With PBE, we obtain for Nb3Rh (space group Pm-3n, cubic) (+3% uniaxial strain along [110]) a density of 9.132 g/cm^3, a mean NN distance of 2.654 Å, a minimum first-shell coordination distance d_min of Nb of 2.569 Å, a longest Nb–X distance (X = first-shell neighbor) of 3.221 Å and a mean transverse normal strain of -0.965 %.

Calculations on LaY2AlO6 (space group Cm, monoclinic) with PBE yield a density of 5.173 g/cm^3, a mean NN distance of 2.071 Å, a unit-cell edge length a of 13.49 Å, a b of 3.442 Å, a cell parameter along the c axis of 6.646 Å and a β (conventional cell) of 113.8 degrees.

Calculations on LaPtSb (space group P-6m2) with PBEsol yield a density of 10.22 g/cm^3, a mean NN distance of 2.863 Å, a unit-cell edge length a of 4.543 Å, a cell parameter along the c axis of 4.141 Å and a mean bond length between the La site and its 12 nearest neighbours of 3.342 Å.

With PBE, we obtain for ordered Cd0.5Mg0.5S0.2Se0.8 (space group Cm, monoclinic) a density of 4.162 g/cm^3, a mean NN distance of 2.585 Å, a unit-cell edge length a of 34.95 Å, a b of 4.277 Å, a cell parameter along the c axis of 7.383 Å and a β (conventional cell) of 94.16 degrees.

With PBE, we obtain for TaPd5 (space group F-43m, cubic) a density of 12.32 g/cm^3, a mean NN distance of 2.718 Å, a unit-cell edge length a of 7.271 Å and a mean bond length between the Ta site and its 16 nearest neighbours of 3.048 Å.

Experiment gives TiGe (orthorhombic, Pmm2) a density of 5.86 g/cm³. With r2SCAN, we obtain for TiGe (space group P-3m1, trigonal) a density of 4.915 g/cm^3, a mean NN distance of 2.504 Å, a unit-cell edge length a of 4.340 Å, a cell parameter along the c axis of 9.984 Å and a mean bond length between the Ti site and its 4 nearest neighbours of 2.589 Å.

With PBEsol, we obtain for Cu6AlGe (space group Pmm2, orthorhombic) a density of 8.261 g/cm^3, a mean NN distance of 2.557 Å, a unit-cell edge length a of 4.164 Å, a b of 5.170 Å, a cell parameter along the c axis of 4.490 Å and a mean bond length between the Ge site and its 12 nearest neighbours of 2.578 Å.

Calculations on ordered SnSe0.25Te0.75 (space group P4/mmm, tetragonal) with r2SCAN yield a density of 6.250 g/cm^3, a mean NN distance of 3.097 Å, a unit-cell edge length a of 4.452 Å, a cell parameter along the c axis of 12.56 Å and a mean bond length between the Sn site and its 6 nearest neighbours of 3.145 Å.

Calculations on GeScSbS4 (space group R3m) with rVV10 yield a density of 3.788 g/cm^3, a mean NN distance of 2.594 Å, a unit-cell edge length a of 3.808 Å, a cell parameter along the c axis of 38.49 Å and a mean bond length between the Sc site and its 6 nearest neighbours of 2.624 Å.

Calculations on Pb2Zr2N3Br3 (space group Pmm2, orthorhombic) with PBE yield a density of 5.766 g/cm^3, a mean NN distance of 2.500 Å, a unit-cell edge length a of 4.500 Å, a b of 13.51 Å, a cell parameter along the c axis of 4.163 Å and a mean radius of the first coordination shell around the bromine site of 3.363 Å.

Calculations on ScTaO4 (space group Cmc21) with r2SCAN yield a density of 6.317 g/cm^3, a mean NN distance of 1.957 Å, a unit-cell edge length a of 3.733 Å, a b of 15.65 Å and a cell parameter along the c axis of 5.219 Å.

Calculations on Sr3Hf2SnO9 (space group P4/mmm, tetragonal) with r2SCAN yield a density of 7.124 g/cm^3, a mean NN distance of 2.210 Å, a unit-cell edge length a of 4.099 Å, a cell parameter along the c axis of 12.24 Å and a mean bond length between the Sn site and its 6 nearest neighbours of 2.041 Å.